{"formula": "boron nitride", "sg": "F-43m", "case": "B primary knock-on atom (PKA), bonded to 4 N, 184-atom cell at 0 K, kicked along [0.34 0.92 -1], 49° from pointing at a bonded neighbour, on a line that passes 0.6 Å from the B atom 2.5 Å ahead, one trajectory after a recoil of 74 eV", "xc": "HSE06 on r2SCAN geometries", "remark": "not checked against measurements", "stored energy of the relaxed damage [eV]": 14.42}
{"formula": "Sb2Te3", "case": "recoiling Te atom, tetradymite structure, bonded to 6 Sb, 140-atom cell at 0 K, at r2SCAN+rVV10's lattice, kicked along [0.09 0.91 -1 -0.23], 41° from pointing at a bonded neighbour, on a line that passes 0.9 Å from the Te atom 4.3 Å ahead, one trajectory after a recoil of 17.2 eV", "xc": "r²SCAN", "remark": "not checked against measurements", "stored energy of the relaxed damage [eV]": 3.42}
{"formula": "tungsten diselenide", "case": "W primary knock-on atom (PKA), 2H polytype, bonded to 6 Se, 150-atom cell at 0 K, at r2SCAN+rVV10's lattice, kicked about 3° off [-1010], 38° from pointing at a bonded neighbour, on a line that passes 1.6 Å from the W atom 2.9 Å ahead, one trajectory after a recoil of 42.8 eV", "xc": "r²SCAN", "remark": "not checked against measurements", "stored energy of the relaxed damage [eV]": 9.27}
{"formula": "ordered In0.5Ga0.5As", "case": "In primary knock-on atom (PKA), CuAu-ordered zinc blende structure, bonded to 4 As, 144-atom cell at 0 K, kicked about 3° off [-1-1-1], 67° from pointing at a bonded neighbour, on a line that passes 2.1 Å from the As atom 4.3 Å ahead, one trajectory after a recoil of 9.09 eV", "xc": "RPBE on r2SCAN geometries", "remark": "not checked against measurements", "stored energy of the relaxed damage [eV]": 4.04}